DFT results

With r2SCAN+rVV10, we obtain for KTc₂O₂F₉ in P2/c, no. 13 a paramagnetic Curie temperature θp of 0.11 K.
Calculations on Cs₂RhCl₂F₄ in I4/mmm, no. 139 with r2SCAN yield a paramagnetic Curie temperature θp of -0.37 K.